Crystal & Functional & Remark & Log10 of the forward rate constant in s⁻¹ (200 °C) & Log10 of the forward rate constant in s⁻¹ (300 °C) & Log10 of the forward rate constant in s⁻¹ (400 °C) & Log10 of the backward rate constant in s⁻¹ (300 °C, per site at unit coverages) \\
\hline
CH2CHCHC* → CHCHCHC* + H* on Ru(0001) & harmonic transition-state theory on rev-vdW-DF2 & this method missed its lab check on barriers & 11.1 & 11.3 & 11.5 & 6.2 \\
CH2NH2* → CH2NH* + H* on Mo(110) & harmonic transition-state theory on rev-vdW-DF2 & this method missed its lab check on barriers & 5.1 & 6.4 & 7.4 & -2.2 \\